compound; space group; theory; crystal density [g/cc]; formation energy with respect to competing phases [meV atom⁻¹]; cohesive energy (E_coh) [eV per atom]
orthorhombic ZrTi2N4; Pnma; DFT (r2SCAN); 5.44; 49; 6.58
BaW2O7; P-1; DFT (r2SCAN); 6.74; 22; 6.41